DFT-PBEsol run on LuCuNCl (No. 156) finished: energy of formation = -1.12 eV/atom